First-principles data

Compound & Space group & Method & Result \\
\hline
C$_6$H$_{12}$MnN$_8$O$_4$ & P$\bar{1}$, triclinic & r2SCAN+rVV10 & distance to the next valence band of its spin 0.20 eV \\
DyNi2Si2 & I4/mmm, #139 & r²SCAN & permittivity at 633 nm (ε1) -1.6; permittivity at 633 nm (ε2) 9.8 \\